DFT results

an isolated pair of neutral O and Mo atoms, lowest electronic state found, head-on collision, by centre-of-mass energy by scalar-relativistic Hartree-Fock (remark: not checked against measurements) → distance of closest approach r0 at E = 1 eV 1.435 Å, distance of closest approach r0 at E = 3 eV 1.369 Å, distance of closest approach r0 at E = 10 eV 1.219 Å, distance of closest approach r0 at E = 30 eV 1.041 Å, distance of closest approach r0 at E = 100 eV 0.832 Å, distance of closest approach r0 at E = 300 eV 0.646 Å
In-Ga-Zn oxide (amorphous, 3:1:1 metal atomic ratio), Ga atom (bonded to 4 O at 1.78 to 2.12 Å), defect-free, quenched sample 4 by LAK on r²SCAN geometries (remark: such values missed their lab check; a learned potential made the glass) → ⁷¹Ga NMR quadrupolar coupling parameter C_Q 37.2 MHz
gas-phase dissociative ionization e⁻ + Mn(MeCp)(CO)2 → Mn(CO)2 + MeCp⁺ + 2 e⁻ by r²SCAN-D4//ωB97X-D3(BJ) (remark: not checked against measurements; a ground state's spin is unsure) → thermochemical onset at 0 K 11.32 eV
single Al atom inserted into an organosilicate glass network (SiCOH) with a 2:3 ratio of methyl groups to Si atoms, charge 0, mean over cells' lowest sites by DD-PBE0 on r²SCAN geometries (remark: not checked against measurements; the glass is a bond-switching model) → solution energy relative to a free aluminum atom -1.11 eV
the gas-phase ion-pair formation e⁻ + GeMe3(CH2Ph) → GeMe3⁺ + CH2Ph⁻ + e⁻ by ωB97M-V//ωB97X-D3(BJ) (remark: not checked against measurements) → thermochemical onset at 0 K 8.35 eV
pristine Mo(110), MoO2Cl2 adsorbed on a full inhibitor layer of diethyl sulfide (bound by Et2S → C2H5S* + C2H5*; 2.6 per nm²), 1.54 nm² cell, gas at 10 Pa by transition-state theory on rev-vdW-DF2//r²SCAN+rVV10 (remark: not checked against measurements; the inhibitors move aside, over an unknown barrier; with estimated vibrations) → log10 θeq of the intact molecule at 400 °C, neglecting reactions 0.0
gas-phase reaction Si(NEtMe)4 → SiH(NEtMe)3 + MeN=CHMe by r²SCAN-D4//PBE0-D3(BJ) (remark: not checked against measurements) → ΔH‡ (298 K), one step 296.5 kJ/mol
amorphous indium zinc oxide with an atomic In:Zn ratio of 1:3, O atom (neighbours Zn at 1.92 Å (which has 4 O), Zn at 2.02 Å (4 O), Zn at 2.04 Å (4 O), In at 2.16 Å (5 O); 2.46 Å from the defect) at interstitial H (charge 0; as H on metal; nearest metals Zn at 1.8 Å, Zn at 1.8 Å, Zn at 2.4 Å, Zn at 3.0 Å and Zn at 3.1 Å) by LAK on r²SCAN geometries (remark: a learned potential made the glass; the structure isn't a minimum in HSE06; this form is never the stable one in HSE06) → isotropic component of the ¹⁷O hyperfine tensor -27.0 MHz, smallest-magnitude ¹⁷O A-tensor principal component -10.5 MHz, intermediate-magnitude principal component of the oxygen-17 hyperfine interaction -10.7 MHz, oxygen-17 principal hyperfine parameter A of largest magnitude -59.8 MHz
pristine (-111) facet of m-ZrO2, surface Zr atom (bonded to 6 O and H; 1.3 Å below the adsorbate-free surface's top heavy atom) beside intact adsorbed HfCp(NMe2)3, coverage 0.75 per nm² by PBEsol ΔSCF on r²SCAN+rVV10 geometries (remark: its lab check passed, but had no case like this; less sure, as electrons probably drifted into a level that the hole pulls down; less sure for a transition metal in a compound) → Zr 3d5/2 chemical shift referenced to the substrate's own Zr 3d5/2 line 0.12 eV
Zn/O co-substituted wurtzite GaN (2.08% of cation sites Zn, 2.08% of anion sites O), stress-free, one quasi-random Ga47ZnN47O cell by LDA (remark: the same calculation in r2SCAN+rVV10 missed its lab check) → ε∞,⊥ 5.64, ε∞ parallel to c 5.81
ZnTe, interstitial chlorine by HSE06 (remark: a lower state may be missing; spin-orbit coupling matters here, and is left out; this method missed its lab check) → charge-state transition level (+/−) referenced to the VBM 0.88 eV, charge-state transition level (+/−) under the CBM 1.44 eV
*CH2N → *HCN + *H on Mo5Si3(110) (Si-terminated) by harmonic transition-state theory on optB88-vdW//rev-vdW-DF2 (remark: the same calculation in rev-vdW-DF2 missed its lab check on barriers; the barrier may be too low, as DFT didn't follow the whole path) → log10 of the forward rate constant in s⁻¹ at 200 °C 2.2, log10 of the forward rate constant in s⁻¹ at 300 °C 4.2, log10 of the forward rate constant in s⁻¹ at 400 °C 5.6, base-10 logarithm of the per-site reverse rate constant in s⁻¹ at 300 °C and unit coverages 6.7
amorphous In-Ga-Zn oxide (In:Ga:Zn = 3:1:2), O atom (bonded to 1 In, 1 Ga and 2 Zn; 3.45 Å from the defect) at interstitial H (charge +1; as a hydroxyl; nearest metals Zn at 2.5 Å, In at 2.7 Å, Ga at 2.8 Å, Ga at 3.0 Å and In at 3.1 Å) by HSE06 on r²SCAN geometries (remark: such values missed their lab check; a learned potential made the glass; the structure isn't a minimum in HSE06) → ¹⁷O NMR quadrupolar coupling parameter C_Q -3.62 MHz
In-Ga-Zn oxide (amorphous, 2:1:1 metal atomic ratio), O atom (bonded to 1 In, 1 Ga and 1 Zn at 1.80 to 2.10 Å), defect-free, quenched sample 1 by LAK on r²SCAN geometries (remark: such values missed their lab check; a learned potential made the glass) → ¹⁷O NMR quadrupolar coupling parameter C_Q 4.15 MHz
WCl4(NCO) + Cl channel of gas-phase WCl5(NCO) dissociation by r²SCAN-D4//ωB97X-D3(BJ) (remark: not checked against measurements) → energy required to break the bond at T = 0 K 2.59 eV
amorphous SiO2 with 4.1 Si-CH3 groups/nm², Ta atom (bonded to 5 Cl, and to O of the surface) of intact adsorbed TaCl5, coverage 0.69 per nm² by r²SCAN ΔSCF on r²SCAN+rVV10 geometries (remark: not checked against measurements; one small patch, and a learned potential made the glass; less sure for a transition metal in a compound) → Ta 4f7/2 binding energy shift relative to Ta bonded to 5 Cl in gas-phase TaCl5 -1.40 eV, initial-state part of BE(Ta 4f7/2) − BE(4f7/2 of Ta bonded to 5 Cl in TaCl5 gas) -0.62 eV, Ta 4f7/2 final-state shift (screening part only) vs. Ta bonded to 5 Cl in TaCl5(g) -0.78 eV
polar orthorhombic ZrO2 (space group 29) with cation-site Ba at 3.12% and compensating O vacancies on 1.56% of the O sublattice, stress-free, one quasi-random Zr31BaO63 cell, lowest unconstrained path found for polarization reversal in 32 formula units by PBEsol (remark: not checked against measurements) → energy barrier to polarisation reversal, ΔEb 43.5 meV per formula unit
Ta2C in P-3m1, dissolved Cu, rich limits set by the pure elements or spontaneous vacancies, ignoring other compounds by r2SCAN (remark: not checked against measurements) → Ta-rich equilibrium activation enthalpy of interstitial diffusion, with its most stable site as the zero of energy 4.02 eV, C-rich equilibrium activation enthalpy of interstitial diffusion, with its most stable site as the zero of energy 5.12 eV
Ir2 cluster adsorbed on graphene, unreacted with the surface by rev-vdW-DF2 (remark: the same calculation in r2SCAN+rVV10 missed its lab check) → energy of the heaped or upright form less the flat-lying form -0.45 eV
TiN (100), bare, reaction [C2H6N]* + Mo(C6H6)2 → [C2H6N]Mo(C6H6)* + C6H6 at a full inhibitor layer of bis(dimethylamino)dimethylsilane (bound by SiMe2(NMe2)2 → SiC4H12N* + C2H6N*; 1.1 per nm²), 1.78 nm² cell, gas at 10 Pa by transition-state theory on rev-vdW-DF2//r²SCAN+rVV10 (remark: not checked against measurements; a structure isn't fully relaxed; from a constrained structure, not a true saddle; its electronic state is in doubt; other bonds change too; the true top may be higher; with estimated vibrations) → log₁₀ of the net reaction rate per surface site (s⁻¹) at 150 °C, side reactions ignored -17.8, log₁₀ of the net reaction rate per surface site (s⁻¹) at 250 °C, side reactions ignored -14.3, log₁₀ of the net reaction rate per surface site (s⁻¹) at 350 °C, side reactions ignored -12.0
amorphous In-Ga oxide (In:Ga = 1:2), O atom (bonded to 1 In and 2 Ga; 3.08 Å from the defect) at an O vacancy (charge 0; the missing O was bonded to 1 In and 3 Ga; nearest metals In at 1.8 Å, Ga at 1.9 Å, Ga at 2.3 Å, Ga at 2.3 Å and Ga at 3.2 Å) by r2SCAN (remark: not checked against measurements; a learned potential made the glass; with the core hole its sign may differ) → ΔEB(O 1s, initial state) with respect to the pristine-film O average -0.15 eV, initial-state ΔBE(O 1s) vs. the same atom without the defect -0.17 eV
wurtzite Zn0.67Mg0.33O doped with 4.17% Ca on the cation sites, stress-free, one quasi-random Zn30Mg16Ca2O48 cell by HSE06 (remark: not checked against measurements) → piezoelectrically stiffened longitudinal sound velocity along the c axis 6.74 km/s
gas-phase reaction ZrF → Zr + F by PBE0-D3(BJ) (remark: not checked against measurements; a ground state's spin is unsure; spin-orbit coupling is treated only roughly) → bond dissociation enthalpy (BDE) at 298 K 613.1 kJ/mol, reaction entropy change at 298 K, 1 bar 102 J/(mol K)
a free-standing (111) film of 5 cation layers cut from polar orthorhombic (Pca21) HfO2, polar axis c, with 1 × (O²⁻ added on the positive face and O²⁻ taken off on the negative face) per 45 Å² cell by r²SCAN+rVV10 (remark: not checked against measurements; the k-mesh can miss a band edge) → bulk-referenced electron affinity (positive polarization face) 1.88 eV, depth of the bulk conduction band minimum below the vacuum level of the negative polar face 1.03 eV